* VBiO₃ (space group P2₁/c): r2SCAN+U calculated Eg (direct) 1.34 eV